Simulation summary

We ran TASK on CaSbO4 (P-1) and found that its theoretical smallest direct gap is 4.122 eV. We ran HISS on ordered InGa₀.₅Al₀.₅Se₃ (C2/c) and found that its theoretical smallest direct gap is 1.802 eV.